Calculated properties

CsSnFBr2 (P21/m, No. 11), P = 6 GPa; HSE06 (remark: doubtful: two programs disagree under PBEsol); min. optical phonon freq. at Γ (imag. as negative) 47.76 cm⁻¹
In4GaP3As2 (R3m, No. 160), uniaxial strain ε = +3% along [11-20]; GGA-PBEsol; min. optical phonon freq. at Γ (imag. as negative) 32.76 cm⁻¹
NiGe (P4/nmm, No. 129), -4.5% (110) biaxial strain, out-of-plane dimension fixed; HISS; min. optical phonon freq. at Γ (imag. as negative) 129.0 cm⁻¹
CrAs2 (C2/m, No. 12), uniaxial strain ∥ [001]: +4.5%, transverse dimensions constant; GGA-PBEsol; min. optical phonon freq. at Γ (imag. as negative) 122.4 cm⁻¹
Na2CaHfTe4 (P2/m), -2.4% biaxial strain in the (001) plane, other dimensions held; PET-OMAD-S (machine-learned potential); min. optical phonon freq. at Γ (imag. as negative) 46.28 cm⁻¹
LaYGa2 (Amm2, No. 38); SevenNet-l3i5 (machine-learned potential); min. optical phonon freq. at Γ (imag. as negative) 70.27 cm⁻¹
D022 VPd3 (I4/mmm); MACE-MPA-0 (machine-learned potential); min. optical phonon freq. at Γ (imag. as negative) 113.0 cm⁻¹
Ba2MgIn3 (Cm, No. 8); PET-MAD-S 1.6 (machine-learned potential); min. optical phonon freq. at Γ (imag. as negative) 57.93 cm⁻¹
TlPS2Se2 (C2, No. 5); r²SCAN; min. optical phonon freq. at Γ (imag. as negative) 46.34 cm⁻¹; lattice thermal conductivity at 300 K, averaged over x, y and z 1.605 W/mK; orientation-averaged phonon thermal conductivity at 300 K for isotopically pure material 1.617 W/mK
InGa3Al2N6 (P3m1); GGA-PBEsol; min. optical phonon freq. at Γ (imag. as negative) 65.48 cm⁻¹
Lu2CN2O2 (P63/mmc, No. 194), fixed Y2CN2O2 cell; r²SCAN; min. optical phonon freq. at Γ (imag. as negative) 26.39 cm⁻¹; ε∞ (isotropic average) 3.833; polarization-averaged long-wavelength refractive index 1.958; birefringence Δn (ne − no) 0.305
inverse Heusler Fe2CoSi (F-43m, No. 216), (001) plane strained biaxially by -0.75%; GGA-PBEsol; min. optical phonon freq. at Γ (imag. as negative) 269.3 cm⁻¹
RhAl6Ge2 (P-62m); PET-OMAD-S (machine-learned potential); min. optical phonon freq. at Γ (imag. as negative) 102.8 cm⁻¹
K2MgCdSb2 (P-4m2, No. 115); r²SCAN; min. optical phonon freq. at Γ (imag. as negative) 59.89 cm⁻¹; lattice thermal conductivity at 300 K, averaged over x, y and z 2.062 W/mK; lattice thermal conductivity κ⊥ (normal to c) at 300 K 2.594 W/mK; κL,c(300 K) 0.999 W/mK; orientation-averaged phonon thermal conductivity at 300 K for isotopically pure material 2.083 W/mK
W2TiB2 (P4/mbm, No. 127); SevenNet-0 (machine-learned potential); min. optical phonon freq. at Γ (imag. as negative) 100.3 cm⁻¹
Sr2SnI6 (C2/m), +3% biaxial strain in the (001) plane, other dimensions held; rVV10; min. optical phonon freq. at Γ (imag. as negative) 16.78 cm⁻¹
BeS (P-3m1, No. 164); SevenNet-0+D3(BJ) (machine-learned potential); min. optical phonon freq. at Γ (imag. as negative) 166.2 cm⁻¹
SrAuSi (P-6m2); optPBE-vdW; min. optical phonon freq. at Γ (imag. as negative) 94.25 cm⁻¹
HfNb2C2N (P3m1); PET-OMat-S (machine-learned potential); min. optical phonon freq. at Γ (imag. as negative) 99.72 cm⁻¹
Ta8CuRuRh2 (I4/mmm, No. 139); r²SCAN; min. optical phonon freq. at Γ (imag. as negative) 25.68 cm⁻¹
NbPt2 (Immm, No. 71), uniaxial strain ε = +1% along [010]; HSE06; min. optical phonon freq. at Γ (imag. as negative) 105.6 cm⁻¹
zinc blende CdSe (F-43m, No. 216), (110) plane strained biaxially by -2%; bond-order (force field); min. optical phonon freq. at Γ (imag. as negative) 231.3 cm⁻¹
LiTiRuBi (F-43m); PET-OMat-S+D3(BJ) (machine-learned potential); min. optical phonon freq. at Γ (imag. as negative) 177.1 cm⁻¹
ZrAuZn4 (P6/mmm); GGA-PBEsol; min. optical phonon freq. at Γ (imag. as negative) 67.69 cm⁻¹
ordered WSi0.5Ge1.5 (Amm2, No. 38); PET-MAD-S 1.6 (machine-learned potential); min. optical phonon freq. at Γ (imag. as negative) 137.8 cm⁻¹
B7N4P3 (I-4m2, No. 119), P = 3 GPa; GGA-PBEsol; min. optical phonon freq. at Γ (imag. as negative) 187.2 cm⁻¹; lattice thermal conductivity at 300 K, averaged over x, y and z 126.4 W/mK; lattice thermal conductivity κ⊥ (normal to c) at 300 K 154.0 W/mK; orientation-averaged phonon thermal conductivity at 300 K for isotopically pure material 137.4 W/mK
Au2GeSb (R-3m, No. 166); PET-OMAD-S (machine-learned potential) (remark: doubtful: it relaxed to a cell whose proportions differ from the given one's by over 8%); min. optical phonon freq. at Γ (imag. as negative) 77.41 cm⁻¹
BaCd4La (F-43m, No. 216); HSE06; min. optical phonon freq. at Γ (imag. as negative) 65.74 cm⁻¹
Na2BaSrAs2 (P-4m2, No. 115); PET-OMAD-S (machine-learned potential); min. optical phonon freq. at Γ (imag. as negative) 57.58 cm⁻¹
Sr2MnWO6 (I4/m, No. 87); r²SCAN (remark: not the ground state); min. optical phonon freq. at Γ (imag. as negative) -41.98 cm⁻¹
K3ClBr2 (P-3m1), at 1.5 GPa; GGA-PBEsol; min. optical phonon freq. at Γ (imag. as negative) 66.48 cm⁻¹; ε∞ (isotropic average) 2.641; polarization-averaged long-wavelength refractive index 1.625; birefringence Δn (ne − no) -0.003
Ta2Ti2GeSi (P4mm, No. 99); GGA-PBEsol; min. optical phonon freq. at Γ (imag. as negative) 82.63 cm⁻¹